Simulation summary

Task: estimate the the study of a defect in HSE06 (with r2SCAN's lattice and size correction) result for the point defect Ti_Bi in orthorhombic MoBi₂O₆ (Aea2, No. 41).
Answer: EC − ED (HSE06) 0.31 eV and ionisation energy of the defect's deepest level with respect to the nearer band edge (HSE06) 0.31 eV

Task: estimate the DFT (r2SCAN) result for Cu3In (P63/mmc).
Answer: volume 13.8 A^3/atom

Task: estimate the r2SCAN+rVV10 result for the (10-10) surface of Na6MnTe4 (P63mc).
Answer: ionization energy 3.80 eV

Task: estimate the DFT (r2SCAN) result for the neutral point defect V_U in hexagonal GaPt₂U (P6₃/mmc, No. 194) (U-rich conditions).
Answer: energy of formation 3.78 eV

Q: What does DFT (r2SCAN) give for triclinic ReSi₇O₁₆ (P1, No. 1) (remark: the magnetic order is undecided)?
A: The max. atomic moment is 0.40 μ_B, the spontaneous magnetization is 0.03 T and the energy of the lowest non-ferromagnetic order relative to the ferromagnetic state is 0.0 meV per magnetic atom.

Q: What does r2SCAN+rVV10, against HSE06's band edges give for the point defect As_S in cubic ordered Mg₀.₂₅Cd₀.₇₅S (P4̄3m, No. 215)?
A: The donor ionization energy ΔED from the conduction band edge is 2.07 eV, the acceptor transition level relative to the valence band maximum is 1.29 eV and the distance of the deepest charge transition level from the closer band edge is 1.29 eV.

Task: estimate the r2SCAN+rVV10 result for Dy2Te5O13 (P-1).
Answer: crystal density 6.47 g/cc and E_hull (compound itself excluded from the hull) 7 meV per atom

Q: What does r2SCAN+rVV10 give for triclinic Sn₃In₄O₁₂ (P1̄, No. 2)?
A: The shear modulus G is 70 GPa and the E is 188 GPa.

Q: What does DFT (r2SCAN) give for SrRhSb (P21/c)?
A: The magnetization M is 0.00 μ_B/atom.

Task: estimate the DFT (r2SCAN) result for orthorhombic PuLa₂O₆ (Immm, No. 71).
Answer: formation energy from the elements -3.31 eV atom⁻¹

Q: What does DFT (r2SCAN) give for the (10-10) surface of Sc2AsS (P63/mmc)?
A: The surface energy γ is 0.95 J m-2.

Task: estimate the r2SCAN+rVV10 result for tetragonal InNi₆Te₂ (I4mm, No. 107) (remark: the magnetic order is undecided).
Answer: magnetization M 0.00 μ_B/atom

Q: What does optB86b-vdW give for α-stannous sulfide (Pnma, No. 62)?
A: The crystal density is 5.13 g/cc and the E_hull (compound itself excluded from the hull) is -121 meV per atom.
In experiments on SnS (Pnma), the density is 5.08 g/cm³ (288 to 298 K).

Task: estimate the DFT (r2SCAN) result for tetragonal Ga₅ZnSc₂ (P4/mmm, No. 123).
Answer: magnetization M 0.00 μ_B/atom

Q: What does DFT (r2SCAN) give for orthorhombic NiVGe (Pnma, No. 62)?
A: The bulk modulus B0 is 156 GPa.

Q: What does DFT (r2SCAN) give for orthorhombic barium zinc niobium oxide (Ba₃ZnNb₂O₉) (Cmmm, No. 65)?
A: The magnetization M is 0.00 μ_B/atom.

Q: What does r2SCAN+U give for orthorhombic Ti₄FeMgO₁₀ (Amm2, No. 38)?
A: The crystal density is 3.89 g/cc and the E_hull (compound itself excluded from the hull) is 1 meV per atom.
In the lab, Mg0.5Fe0.5Ti2O5 (alloy, pseudobrookite, Cmcm) shows a density of 3.904 g/cm³ (X-ray).

Q: What does DFT (r2SCAN) give for the (100) facet of monoclinic Co₂Th₅ (C2/c, No. 15) (nonmagnetic calculation)?
A: The surface energy γ is 1.20 J m-2.

Q: What does DFT (r2SCAN) give for the (011̄3) facet of trigonal HgLa₃O₂ (P3̄m1, No. 164)?
A: The vacuum work function is 2.39 eV.

Q: What does r2SCAN+rVV10 give for triclinic MoIn₂₀Bi₁₁Se₄₈ (P1, No. 1)?
A: The volume is 28.3 A^3/atom.

Q: What does DFT (r2SCAN) give for Cu2ZnGeTeS3 (Cm) (elements: metals)?
A: The lowest antisite pair formation energy is 0.17 eV.

Task: estimate the r2SCAN+rVV10 result for monoclinic GaSiO₃ (P2₁, No. 4).
Answer: formation energy from the elements -2.42 eV atom⁻¹

Q: What does r2SCAN, from the elastic constants give for Hf2CuAs (P21/m)?
A: The vL (polycrystal) is 4.78 km/s, the shear-wave speed in the polycrystal is 2.72 km/s and the Debye temperature θD calculated from elastic constants is 345 K.

Task: estimate the r2SCAN+rVV10 result for the (110) surface of BaRhZn3 (Imma).
Answer: vacuum work function 3.08 eV